Simulation summary

Within HSE06, CsRb2CdBr5 (cesium rubidium cadmium bromide) [#140] is found to have a computed smallest valence-to-conduction band separation at the same k-point of 4.25 eV and a bandgap calculated with spin–orbit coupling (SOC) of 4.07 eV.
Within HSE06, (H3O)2LiTiF6 [#12] is found to have a computed smallest valence-to-conduction band separation at the same k-point of 3.55 eV.
RbK2HgF6 [P21/c] was studied in HSE06, where its computed smallest valence-to-conduction band separation at the same k-point equals 1.64 eV and its bandgap calculated with spin–orbit coupling (SOC) equals 1.67 eV.
FrCuF4 [P4/mbm] was studied in HSE06, where its computed smallest valence-to-conduction band separation at the same k-point equals 3.81 eV, its bandgap calculated with spin–orbit coupling (SOC) equals 3.52 eV and its computed Eg^dir (with SOC) equals 3.67 eV.
Within HSE06, K2HgBr4 (potassium mercury bromide) [#55] is found to have a computed smallest valence-to-conduction band separation at the same k-point of 3.17 eV, a bandgap calculated with spin–orbit coupling (SOC) of 2.87 eV and a computed Eg^dir (with SOC) of 3.10 eV.
Within HSE06, TbCuS2 (terbium copper sulfide) [#14] (remark: 4f levels left out) is found to have a computed smallest valence-to-conduction band separation at the same k-point of 2.18 eV.
C12H8O2S [#4] was studied in HSE06, where its computed smallest valence-to-conduction band separation at the same k-point equals 4.03 eV and its bandgap calculated with spin–orbit coupling (SOC) equals 4.03 eV.
Within r2SCAN+U, SrMn3O6 [Cc] is found to have a computed smallest valence-to-conduction band separation at the same k-point of 1.09 eV.
Within HSE06, Tm2S3 (thulium sulfide) [#62] (remark: 4f levels left out) is found to have a computed smallest valence-to-conduction band separation at the same k-point of 1.40 eV.
AgTaF6 (silver tantalum fluoride) [#132] was studied in GW (G0W0 from r2SCAN), where its computed smallest valence-to-conduction band separation at the same k-point equals 7.32 eV, its quasiparticle weight at the valence band maximum equals 0.80, its quasiparticle residue at the bottom of the conduction band equals 0.85, its bandgap calculated with spin–orbit coupling (SOC) equals 7.15 eV and its computed Eg^dir (with SOC) equals 7.18 eV.
Within HSE06, skutterudite IrSb3 is found to have a computed smallest valence-to-conduction band separation at the same k-point of 0.68 eV, a bandgap calculated with spin–orbit coupling (SOC) of 0.69 eV and a computed Eg^dir (with SOC) of 0.69 eV.
Within HSE06, Rb2Dy4Cu4S9 [C2/m] (remark: 4f levels left out) is found to have a computed smallest valence-to-conduction band separation at the same k-point of 2.01 eV.
Within HSE06, Pb6LaO7Br [#63] is found to have a computed smallest valence-to-conduction band separation at the same k-point of 2.96 eV, a bandgap calculated with spin–orbit coupling (SOC) of 2.57 eV and a computed Eg^dir (with SOC) of 2.83 eV.
Within HSE06, PuH2Cl6 [#15] is found to have a computed smallest valence-to-conduction band separation at the same k-point of 2.42 eV.
Rb12O5F2 [C2/m] was studied in HSE06, where its computed smallest valence-to-conduction band separation at the same k-point equals 2.23 eV and its bandgap calculated with spin–orbit coupling (SOC) equals 2.15 eV.
Ag2NiVSe4 [P-42m] was studied in r2SCAN+rVV10, where its computed smallest valence-to-conduction band separation at the same k-point equals 0.24 eV.
Within HSE06, Nd2HgO4 (neodymium mercury oxide) [#12] (remark: 4f levels left out) is found to have a computed smallest valence-to-conduction band separation at the same k-point of 3.85 eV, a bandgap calculated with spin–orbit coupling (SOC) of 3.76 eV and a computed Eg^dir (with SOC) of 3.85 eV.
C21H17ClFN3O2 [#1] was studied in r2SCAN+rVV10, where its computed smallest valence-to-conduction band separation at the same k-point equals 3.64 eV.
SrCoP2O7 [#14] was studied in HSE06, where its computed smallest valence-to-conduction band separation at the same k-point equals 4.96 eV.
Within r2SCAN+rVV10, RbTlGa2I4 (rubidium thallium gallium iodide) [#10] is found to have a computed smallest valence-to-conduction band separation at the same k-point of 2.21 eV and a bandgap calculated with spin–orbit coupling (SOC) of 1.92 eV.
Ba2SrO3 (barium strontium oxide) [#164] was studied in HSE06, where its computed smallest valence-to-conduction band separation at the same k-point equals 3.73 eV and its bandgap calculated with spin–orbit coupling (SOC) equals 3.69 eV.
Within HSE06, Ba2ScInS5 [Cmc21] is found to have a computed smallest valence-to-conduction band separation at the same k-point of 2.92 eV and a bandgap calculated with spin–orbit coupling (SOC) of 2.80 eV.
Within HSE06, La2(HPO3)3·2H2O [#2] is found to have a computed smallest valence-to-conduction band separation at the same k-point of 7.50 eV and a bandgap calculated with spin–orbit coupling (SOC) of 7.41 eV.
Within HSE06, Er2Zn(SO4)2(TeO3)2 [#2] (remark: 4f levels left out) is found to have a computed smallest valence-to-conduction band separation at the same k-point of 5.96 eV, a bandgap calculated with spin–orbit coupling (SOC) of 5.79 eV and a computed Eg^dir (with SOC) of 5.91 eV.